formula, symmetry, case, theory, depth of the O K edge's first peak under the conduction band by the Bethe-Salpeter equation [eV], linear dichroism of the O K edge [Mb]
Al4SiO8, #2, "element: O, site: O13", BSE on r2SCAN, -0.1, 1.66
CsVO3, Pbcm, "element: O, site: O3", BSE on r2SCAN, 3.1, 5.48